DFT results

SnInLaCa3Ge4 (#6) | DFT-PBEsol | calculated band-gap energy 0.00 eV
PtCu2 (I41/amd), (001) surface, 11.1 Å film | HSE12s | calculated band-gap energy 0.00 eV